DFT results

Ag (Fm-3m) / DFT (r2SCAN) / heat of formation: 0.0 eV/atom
Pt7Cu (Fm-3m) / DFT (r2SCAN) / heat of formation: -0.1 eV/atom
ordered Ga0.5Al0.5Sb (No. 115) / r2SCAN+rVV10 / heat of formation: -0.2 eV/atom
Ni7Rh3 (No. 12) / DFT (r2SCAN) / heat of formation: 0.0 eV/atom
ReGa26As27 (F-43m) / DFT (r2SCAN) / heat of formation: -0.4 eV/atom
Sr6SnO8 (No. 225) / hybrid DFT (HSE06) / heat of formation: -2.6 eV/atom
BaSeF6 (No. 1) / DFT (r2SCAN) / heat of formation: -2.7 eV/atom
La2Cu2Ag (P4/mbm) / DFT (r2SCAN) / heat of formation: -0.2 eV/atom